Simulation summary

compound	system	method	remark	Hf 4f7/2 core-level binding energy (CLBE, from the surface's pre-adsorption vacuum level, aligned to one measured peak) [eV]
fluorinated monoclinic HfO₂(1̄11) surface (18.3 F/nm²)	surface Hf atom (bonded to 5 F and 3 O; 2.1 Å below the adsorbate-free surface's top heavy atom; one of 2 alike) beside intact adsorbed TiCl4, coverage 0.76 per nm²	HSE06 ΔSCF on r²SCAN+rVV10 geometries	its lab check passed, but had no case like this; the surface is metastable, as it has a lower form; partly dissociated, with a bond stretched by over 18%; its calibration, in a metal, may not carry over; a bond of the surface opens; less sure for a transition metal in a compound	24.39